DFT-r2SCAN gives AlMgMn<sub>2</sub>Ni<sub>4</sub> [P4/mmm, #123] a formation energy from the elements of -0.35 eV per atom.
DFT-r2SCAN predicts that BaGeZn [P-6m2, #187] has a formation energy from the elements of -0.59 eV per atom.
In the lab, Na2SO4 (II) shows a formation enthalpy of -330.9 kcal/mol (298 K). DFT-r2SCAN predicts that Na2SO4 [Fd-3m] has a formation energy from the elements of -1.87 eV per atom.
DFT-r2SCAN gives RePt [P4/mmm] a formation energy from the elements of 0.03 eV per atom.
DFT-r2SCAN gives BaCuF<sub>7</sub>In [C2/c, #15] a formation energy from the elements of -2.96 eV per atom.
DFT-r2SCAN gives NiSnSr<sub>7</sub> [I4/mmm, #139] a formation energy from the elements of -0.07 eV per atom.
r²SCAN+rVV10 gives BiCo<sub>2</sub>SbZr<sub>2</sub> [P-4m2, #115] a formation energy from the elements of -0.60 eV per atom.
DFT-HSE06 gives PbLuCuSe3 [Cmcm] a formation energy from the elements of -1.13 eV per atom.
r²SCAN+rVV10 predicts that AlBiO<sub>3</sub> [Cm, #8] has a formation energy from the elements of -2.34 eV per atom.
DFT-r2SCAN predicts that As<sub>3</sub>Mn<sub>4</sub>O [Pm, #6] has a formation energy from the elements of -0.68 eV per atom.
DFT-r2SCAN gives GaMgNi [Imma, #74] a formation energy from the elements of -0.37 eV per atom.
DFT-PBE predicts that Cs<sub>2</sub>Hg<sub>3</sub>Sn<sub>2</sub> [I2<sub>1</sub>3, #199] has a formation energy from the elements of -0.21 eV per atom.
DFT-r2SCAN gives LiLu2Os3 [P63/mmc] (no spin) a formation energy from the elements of -0.26 eV per atom.
r²SCAN+U predicts that AlCoNiO<sub>4</sub> [P2/c, #13] has a formation energy from the elements of -1.98 eV per atom.
DFT-PBE gives AuLaSb<sub>2</sub> [P4/nmm, #129] a formation energy from the elements of -0.78 eV per atom.
DFT-r2SCAN predicts that Ba<sub>2</sub>Pd<sub>3</sub>Zn<sub>14</sub> [R3m, #160] has a formation energy from the elements of -0.30 eV per atom.
DFT-PBE gives LiP [P2<sub>1</sub>/c, #14] a formation energy from the elements of -0.55 eV per atom.
DFT-HSE06 predicts that rhombohedral U3N4S [R-3m] has a formation energy from the elements of -1.84 eV per atom.
r²SCAN+rVV10 predicts that BiCs<sub>3</sub>Pd [Cmcm, #63] has a formation energy from the elements of -0.31 eV per atom.
DFT-PBEsol gives LiLuOF2 [Pbcm] a formation energy from the elements of -3.47 eV per atom.
DFT-r2SCAN gives GeOS [R-3, #148] a formation energy from the elements of -1.04 eV per atom.
DFT-r2SCAN predicts that AlF<sub>6</sub>Rb<sub>3</sub> [C2/m, #12] has a formation energy from the elements of -3.41 eV per atom.
DFT-r2SCAN gives Fe<sub>4</sub>ScZr [F-43m, #216] a formation energy from the elements of -0.21 eV per atom.
In experiments on BaPb3 (R-3m), the formation enthalpy is -176 kJ/mol. r²SCAN+rVV10 predicts that BaPb<sub>3</sub> [P6<sub>3</sub>/mmc, #194] has a formation energy from the elements of -0.50 eV per atom.
Measurements on CdTeO3 (amorphous) find a formation enthalpy of -618 kJ/mol, or -1.28 eV/atom. r²SCAN+rVV10 gives CdTeO3 [Aem2] a formation energy from the elements of -1.21 eV per atom.
r²SCAN+rVV10 gives MoNaO<sub>2</sub> [R-3m, #166] a formation energy from the elements of -1.87 eV per atom.
DFT-r2SCAN gives Lu2ZrO4Te [P4/mmm] a formation energy from the elements of -3.32 eV per atom.
rev-vdW-DF2 gives CHfTi [F-43m, #216] a formation energy from the elements of -0.68 eV per atom.
r²SCAN+rVV10 gives BaCdTe2 [Pnma] (no spin) a formation energy from the elements of -1.28 eV per atom.
r²SCAN+rVV10 gives HfTe2 [P63mc] a formation energy from the elements of -0.97 eV per atom.
DFT-r2SCAN gives FeMn<sub>4</sub>Sb<sub>5</sub> [P6<sub>3</sub>/mmc, #194] a formation energy from the elements of -0.15 eV per atom.
DFT-PBE gives Ir2PdSi [I4/mcm] a formation energy from the elements of -0.41 eV per atom.